- amorphous Ga$_2$O$_3$, Ga atom (bonded to 5 O at 1.86 to 2.09 Å), non-defective cell, melt-quench realization 6: HSE06 on r2SCAN geometries (remark: such values missed their lab check; a learned potential made the glass) ⁷¹Ga quadrupolar coupling constant C_Q -25.9 MHz
- amorphous In-Ga mixed oxide with a molar In-to-Ga ratio of 1:5, Ga atom (bonded to 6 O; 3.67 Å from the defect) at an O vacancy holding one H (charge +1; as H on metal; the missing O was bonded to 1 In and 2 Ga; nearest metals Ga at 1.7 Å, Ga at 1.8 Å, In at 2.6 Å, Ga at 3.3 Å and In at 3.7 Å): LAK on r2SCAN geometries (remark: such values missed their lab check; a learned potential made the glass) ⁷¹Ga quadrupolar coupling constant C_Q -30.9 MHz